First-principles data

When Ca4N2S (space group Cmcm, #63) is calculated with DFT (r2SCAN), the Ca-projected ⟨ω_ph⟩ is 206 cm-1, the N-projected ⟨ω_ph⟩ is 346 cm-1 and the S-projected ⟨ω_ph⟩ is 207 cm-1. We ran DFT (r2SCAN) on τ-Ti3Co20B6 and found that its Ti-projected ⟨ω_ph⟩ is 221 cm-1, its Co-projected ⟨ω_ph⟩ is 231 cm-1 and its B-projected ⟨ω_ph⟩ is 510 cm-1. We ran r2SCAN+rVV10 on Ba3Sn2S7 (space group P2_1/c, #14) and found that its Ba-projected ⟨ω_ph⟩ is 80 cm-1, its Sn-projected ⟨ω_ph⟩ is 148 cm-1 and its S-projected ⟨ω_ph⟩ is 212 cm-1. We ran r2SCAN+rVV10 on Sc3In3ZrSe8 (space group R-3m) and found that its Sc-projected ⟨ω_ph⟩ is 196 cm-1, its In-projected ⟨ω_ph⟩ is 54 cm-1, its Zr-projected ⟨ω_ph⟩ is 147 cm-1 and its Se-projected ⟨ω_ph⟩ is 134 cm-1. When KTlO2 (space group R-3m, #166) is calculated with DFT (r2SCAN), the K-projected ⟨ω_ph⟩ is 148 cm-1, the Tl-projected ⟨ω_ph⟩ is 107 cm-1 and the O-projected ⟨ω_ph⟩ is 327 cm-1. We ran r2SCAN+rVV10 on Ag2PtF6 (space group R-3, #148) and found that its Ag-projected ⟨ω_ph⟩ is 82 cm-1, its Pt-projected ⟨ω_ph⟩ is 190 cm-1 and its F-projected ⟨ω_ph⟩ is 318 cm-1. We ran DFT (r2SCAN) on Cu2HgSnSe2S2 (space group C2, #5) and found that its Cu-projected ⟨ω_ph⟩ is 111 cm-1, its Hg-projected ⟨ω_ph⟩ is 58 cm-1, its Sn-projected ⟨ω_ph⟩ is 137 cm-1, its Se-projected ⟨ω_ph⟩ is 150 cm-1 and its S-projected ⟨ω_ph⟩ is 252 cm-1. When CoGeF6 (space group R-3, #148) is calculated with r2SCAN+U, the Co-projected ⟨ω_ph⟩ is 215 cm-1, the Ge-projected ⟨ω_ph⟩ is 316 cm-1 and the F-projected ⟨ω_ph⟩ is 338 cm-1. We ran r2SCAN+rVV10 on Hg2GeSiAs4 (space group I-4, #82) and found that its phonon band centre is 167 cm-1, its equivalent Debye temperature for the first phonon frequency moment is 321 K, its largest phonon band gap is 96 cm-1, its vibrational energy at 0 K is 31.1 meV per atom and its mass-specific isochoric heat capacity at 298 K is 0.232 kJ/(kg K). When Sr2CrNbO6 (space group C2/m, #12) is calculated with r2SCAN+U, the Sr-projected ⟨ω_ph⟩ is 127 cm-1, the Cr-projected ⟨ω_ph⟩ is 325 cm-1, the Nb-projected ⟨ω_ph⟩ is 268 cm-1 and the O-projected ⟨ω_ph⟩ is 416 cm-1. When Nb2TeS3 (space group Pm) is calculated with r2SCAN+rVV10, the Nb-projected ⟨ω_ph⟩ is 184 cm-1, the Te-projected ⟨ω_ph⟩ is 124 cm-1 and the S-projected ⟨ω_ph⟩ is 272 cm-1. We ran DFT (r2SCAN) on GaCrV3Se8 (space group R3m, #160) and found that its Ga-projected ⟨ω_ph⟩ is 174 cm-1, its Cr-projected ⟨ω_ph⟩ is 212 cm-1, its V-projected ⟨ω_ph⟩ is 214 cm-1 and its Se-projected ⟨ω_ph⟩ is 155 cm-1. When CaCuSb (space group P6_3/mmc, #194) is calculated with DFT (r2SCAN), the Ca-projected ⟨ω_ph⟩ is 151 cm-1, the Cu-projected ⟨ω_ph⟩ is 130 cm-1 and the Sb-projected ⟨ω_ph⟩ is 119 cm-1. We ran DFT (r2SCAN) on CaZnSbF (space group P4/nmm, #129) and found that its Ca-projected ⟨ω_ph⟩ is 159 cm-1, its Zn-projected ⟨ω_ph⟩ is 123 cm-1, its Sb-projected ⟨ω_ph⟩ is 111 cm-1 and its F-projected ⟨ω_ph⟩ is 231 cm-1. We ran DFT (r2SCAN) on PtBe5 (space group F-43m, #216) and found that its phonon band centre is 455 cm-1, its equivalent Debye temperature for the first phonon frequency moment is 874 K, its largest phonon band gap is 131 cm-1, its vibrational energy at 0 K is 84.7 meV per atom and its mass-specific isochoric heat capacity at 298 K is 0.418 kJ/(kg K). We ran r2SCAN+rVV10 on RbBaPS4 (space group Pnma, #62) and found that its Rb-projected ⟨ω_ph⟩ is 61 cm-1, its Ba-projected ⟨ω_ph⟩ is 86 cm-1, its P-projected ⟨ω_ph⟩ is 413 cm-1 and its S-projected ⟨ω_ph⟩ is 226 cm-1. When CaYAsSe (space group R3m, #160) is calculated with r2SCAN+rVV10, the Ca-projected ⟨ω_ph⟩ is 181 cm-1, the Y-projected ⟨ω_ph⟩ is 143 cm-1, the As-projected ⟨ω_ph⟩ is 159 cm-1 and the Se-projected ⟨ω_ph⟩ is 132 cm-1. We ran DFT (r2SCAN) on BeZnGe2As4 (space group I-42m, #121) and found that its phonon band centre is 220 cm-1, its equivalent Debye temperature for the first phonon frequency moment is 422 K, its largest phonon band gap is 174 cm-1, its vibrational energy at 0 K is 40.9 meV per atom and its mass-specific isochoric heat capacity at 298 K is 0.343 kJ/(kg K). When Sc6SbO12 (space group R-3, #148) is calculated with DFT (r2SCAN), the Sc-projected ⟨ω_ph⟩ is 236 cm-1, the Sb-projected ⟨ω_ph⟩ is 232 cm-1 and the O-projected ⟨ω_ph⟩ is 420 cm-1. When (ClO2)BF4 (space group Cc, #9) is calculated with r2SCAN+rVV10, the B-projected ⟨ω_ph⟩ is 883 cm-1, the Cl-projected ⟨ω_ph⟩ is 418 cm-1, the O-projected ⟨ω_ph⟩ is 444 cm-1 and the F-projected ⟨ω_ph⟩ is 346 cm-1. When TiW3 (space group P4/mmm, #123) is calculated with DFT (r2SCAN), the Ti-projected ⟨ω_ph⟩ is 265 cm-1 and the W-projected ⟨ω_ph⟩ is 148 cm-1. When Ca2HfSnO6 (space group P2_1/c, #14) is calculated with DFT (r2SCAN), the Ca-projected ⟨ω_ph⟩ is 211 cm-1, the Hf-projected ⟨ω_ph⟩ is 166 cm-1, the Sn-projected ⟨ω_ph⟩ is 221 cm-1 and the O-projected ⟨ω_ph⟩ is 418 cm-1. We ran r2SCAN+rVV10 on titanium tetrafluoride (space group Pnma, #62) and found that its Ti-projected ⟨ω_ph⟩ is 357 cm-1 and its F-projected ⟨ω_ph⟩ is 303 cm-1. We ran DFT (r2SCAN) on KNaV2O6 (space group C2/c, #15) and found that its K-projected ⟨ω_ph⟩ is 129 cm-1, its Na-projected ⟨ω_ph⟩ is 187 cm-1, its V-projected ⟨ω_ph⟩ is 405 cm-1 and its O-projected ⟨ω_ph⟩ is 426 cm-1.